Computed values

Formula & Space group & System & Theory & Calculated smallest direct gap [eV] & measured \\
\hline
Hf3ZrO8 & I-42m & -1% biaxial strain in the (001) plane & r2SCAN & 5.113 & - \\
RbKOsO2F4 & Cm & at 4 GPa & r2SCAN & 1.693 & - \\
Si3Ge5 & R3m & - & HSE06 & 1.343 & - \\
zinc silicate-V & No. 74 & (100) in-plane biaxial strain of -3.6% & r2SCAN & 3.377 & unstrained Zn2SiO4 (willemite, R-3): band gap 5.4 eV \\
2H-tungsten diselenide & No. 194 & applied [1-100]–[11-20] shear of +2.25% & LDA & 1.616 & unstrained WSe2 (2H, P63/mmc): smallest direct gap 1.78 eV (single crystal, 117 K, A exciton series limit, n = 2 to 5, thickness above 200 nm, exciton absorption series) \\
triclinic C$_{4}$H$_{5}$N$_{3}$O$_{2}$ & No. 1 & pressure: 1.5 GPa & RS-DDH & 4.456 & - \\
monoclinic PbHg$_{2}$S$_{2}$Se & No. 5 & using the CdHg$_{2}$S$_{2}$Se cell parameters & rev-vdW-DF2 & 0.924 & - \\
monoclinic Zr$_{2}$S$_{3}$Se & No. 6 & - & HSE06+D3(BJ) & 1.688 & - \\